r2SCAN+rVV10//rev-vdW-DF2 gives the Ir(C2H5)F5* + H* → IrF5* + C2H6* step on the (111) surface of Ir (remark: this method puts whole depositions too far uphill) a reaction energy E_rxn, non-interacting separate adsorbates of -0.08 eV.
RPBE//rev-vdW-DF2 predicts that the loss of one O atom from adsorbed MoO2Cl to the Mo(321) surface, leaving MoOCl* and O* (remark: this method puts whole depositions too far uphill) has a reaction energy E_rxn, non-interacting separate adsorbates of -0.55 eV.
rev-vdW-DF2//r2SCAN+rVV10 gives the etch step (*Ge)2SiF2 + F(g) → (*Ge)SiF3 + *Ge• (F• breaking the Si-Ge back bond, from the Si side; once the site has reacted with 1 F2; Ge in place of three of the site's Si neighbours) on Si(100)-(2×1) surface with every surface dimer terminated by one F per atom (A = 1.18 nm² per surface cell) (remark: not checked against measurements; its electronic state is in doubt; the path was followed in a higher electronic state) a reaction energy ΔE_r from the isolated reactants to the product of -4.30 eV.
RPBE//rev-vdW-DF2 predicts that CH2CHCH_ads → CHCHCH_ads + H_ads on silicon-terminated TaSi2(10-12) (remark: not checked against measurements) has a reaction energy E_rxn, non-interacting separate adsorbates of -0.32 eV.
r2SCAN+rVV10 predicts that the reaction Ru(dmbd)(CO)3 → Ru(dmbd)(CO)2* + CO* (Ru(dmbd)(CO)3 = tricarbonyl(2,3-dimethylbutadiene)ruthenium) at a full inhibitor layer of acetylacetone (enol) (bound by Hacac → C5H7O2* + ½ H2; 2.5 per nm²), less one molecule per cell, on bare (0001) face of ruthenium (slab cell with a surface area of 1.57 nm²) (remark: not checked against measurements) has a reaction energy with the products still adsorbed, referenced to the separated reactants of -3.39 eV.
optB88-vdW//rev-vdW-DF2 predicts that the loss of one I atom from adsorbed SiI(CH3)3 to the Cu(111) surface, leaving Si(CH3)3* and I* (remark: not checked against measurements) has a reaction energy E_rxn, non-interacting separate adsorbates of -0.58 eV.
ωB97M-V//r2SCAN+rVV10 gives the reaction [C4H4N]* + HfCp(NMe2)3 → NMe2* + [C4H4N]Hf(C5H5)(NMe2)2 (HfCp(NMe2)3 = (cyclopentadienyl)tris(dimethylamido)hafnium) at a full inhibitor layer of pyrrole (bound by pyrrole + OH* → C4H4N* + H2O; 3.3 per nm²) on OH-terminated amorphous HfO2 (6.7 OH nm⁻²) (slab cell with a surface area of 1.19 nm²) (remark: not checked against measurements; one patch of a glass that a learned potential made) a reaction energy with the products still adsorbed, referenced to the separated reactants of -1.23 eV and a reaction energy between isolated reactants and isolated products of 0.11 eV.
rev-vdW-DF2 predicts that chain-C6(ad) → CCCCC(ad) + C(ad) on the Al termination of RuAl(100) (chain-C6: a chain of bare carbon atoms) (remark: not checked against measurements) has a reaction energy E_rxn, non-interacting separate adsorbates of 0.42 eV.
optB88-vdW//rev-vdW-DF2 gives the reaction W(CH3)2* → W(CH2)(CH3)* + H* on Si-terminated tetragonal WSi2(112) (remark: this method puts whole depositions too far uphill) a reaction energy E_rxn, non-interacting separate adsorbates of -0.35 eV.
rev-vdW-DF2 predicts that the elementary step cyclo[C(CH2CH3)CH2CH2CH2CH2]* → cyclo[C(CH2CH3)CH2CH2CH2CH]* + H* on the Co(0001) surface (remark: not checked against measurements) has a reaction energy E_rxn, non-interacting separate adsorbates of -0.81 eV.
HSE06-D3(BJ)//r2SCAN+rVV10 with a CCSD(T) cluster correction gives the etch step (*O)2SiF2 + HF(g) + HF(g) → (*O)SiF3 + *OH + HF(g) (HF breaking the Si-O back bond, with a second HF as the proton's relay; once the site has reacted with 1 HF) on a-SiO2 with a free-OH surface coverage of 1.4 groups/nm² (site: Si, initial bonds: F 1.58 Å, F 1.58 Å, O 1.59 Å, O 1.60 Å, bond broken: 1.60 Å, cell area: 1.45 nm²) (remark: not checked against measurements; one patch of a glass that a learned potential made; one site of one small amorphous model; the surface is metastable, as it has a lower form) a ΔE_rxn with reactants and products at infinite separation of -0.34 eV and a ΔE_rxn from isolated reactants to adsorbed products (before desorption) of -0.78 eV.
RPBE//r2SCAN+rVV10 gives the etch step (*Ge)(*GeH)(*Si)Si(OH) + HF(g) + H2O(g) → (*Ge)(*GeH)SiF(OH) + *SiH + H2O(g) (HF breaking the Si-Si back bond, with H2O as the proton's relay) on Si0.5Ge0.5(100), with OH on each dimer's Si and H on its Ge, on alternate sides of the row (at the Si that starts bonded to O at 1.66, Si at 2.36, Ge at 2.40 and Ge at 2.47 Å, whose 2.36 Å bond breaks, 1.22 nm² cell) (remark: not checked against measurements; one random arrangement of the alloy; other bonds change too) a ΔE_rxn with reactants and products at infinite separation of -0.51 eV, a ΔE_rxn from isolated reactants to adsorbed products (before desorption) of -0.48 eV and a desorption energy E_des of the volatile product of -0.03 eV.
rev-vdW-DF2 predicts that CH4_ads → CH3_ads + H_ads on silicon-terminated NbSi2(10-12) (remark: not checked against measurements) has a reaction energy E_rxn, non-interacting separate adsorbates of -0.41 eV.
RPBE//rev-vdW-DF2 predicts that the reaction CN* → C* + N* on Si-terminated Mo5Si3(110) (remark: not checked against measurements) has a reaction energy E_rxn, non-interacting separate adsorbates of 0.29 eV.
RPBE//rev-vdW-DF2 predicts that the reaction COH* → OH* + C* on Si-terminated Mo3Si(110) (remark: not checked against measurements) has a reaction energy E_rxn, non-interacting separate adsorbates of -0.37 eV.
rev-vdW-DF2 predicts that the reaction Rh(acac)(CO)2* + H* → Rh(CO)2* + Hacac* on Rh(111) (Hacac: acetylacetone (enol), acac: acetylacetonate) (remark: this method puts whole depositions too far uphill) has a reaction energy E_rxn, non-interacting separate adsorbates of 0.32 eV.
PBE0-D3(BJ) on r2SCAN+rVV10 geometries predicts that the reaction Si-OH + HF → Si-F + H2O of one molecule with one Si-OH bond in a-SiO2 with OH:Si = 1:6 (Si36O75H6 cell) (minimum over the sampled bonds of this type) (remark: the same calculation in r2SCAN+rVV10 missed its lab check on reaction energies; the glass is a bond-switching model) has an E(reacted glass) + E(gas-phase by-product) − E(pristine glass) − E(gas-phase reactant) of -0.33 eV.
rev-vdW-DF2 predicts that the reaction CHCHCCHC* → CCHCCHC* + H* on Ni(111) (remark: not checked against measurements) has a reaction energy E_rxn, non-interacting separate adsorbates of 0.12 eV.
r2SCAN+rVV10//rev-vdW-DF2 predicts that the reaction CH3N(CH2)CH3* → N(CH3)2* + CH2* on Al-terminated γ-TiAl(110) (remark: not checked against measurements; the slab's lower magnetic state isn't used) has a reaction energy E_rxn, non-interacting separate adsorbates of -0.80 eV.
rev-vdW-DF2//r2SCAN+rVV10 predicts that the reaction OH* + BuSH → SBu* + H2O (BuSH = butanethiol) on hydroxylated (0001) face of hexagonal La2O3 at an areal OH density of 10.0 nm⁻² (slab cell with a surface area of 1.20 nm²) (remark: not checked against measurements; the slab has a lower form; the surface has many forms, and lower ones may exist) has a reaction energy with the products still adsorbed, referenced to the separated reactants of -0.93 eV, a reaction energy between isolated reactants and isolated products of -0.20 eV and an E_des of the gaseous product of 0.73 eV.
r2SCAN+rVV10//rev-vdW-DF2 predicts that the dissociation step *Al(CH3)2Cl2 → *Al(CH3)Cl2 + *CH3 on the (110) facet of CoAl terminated by both Al and Co (remark: this method puts whole depositions too far uphill; a bond is so stretched that an adsorbate may be little more than its pieces; a pose with a barely broken bond is lower; the slab's lower magnetic state isn't used) has a reaction energy E_rxn, non-interacting separate adsorbates of -0.02 eV.
rev-vdW-DF2 gives the reaction CH2OH* → HCHO* + H* on Co/Si-terminated CoSi(100) (remark: not checked against measurements) a reaction energy E_rxn, non-interacting separate adsorbates of -0.30 eV.
ωB97M-V//r2SCAN+rVV10 gives the reaction N-H* + Ru(tmm)(CO)3 → N-Ru(CO)3(tmm·H)* (Ru(tmm)(CO)3 = tricarbonyl(trimethylenemethane)ruthenium) on a-Si3N4 surface bearing 4.3 NH2 groups and 4.3 NH groups per nm² (slab cell with a surface area of 1.16 nm²) (remark: not checked against measurements; its edge-sharing tetrahedra may be unusually reactive; one patch of a glass that a learned potential made; the reference surface relaxed to a lower form; the slab has a lower form) a reaction energy with the products still adsorbed, referenced to the separated reactants of -0.40 eV.
r2SCAN+rVV10//rev-vdW-DF2 predicts that CH2CCHCCH* → CH2CCHC* + CH* on Al-terminated θ-CuAl2(001) (remark: not checked against measurements; the surface itself rearranges) has a reaction energy E_rxn, non-interacting separate adsorbates of -0.50 eV.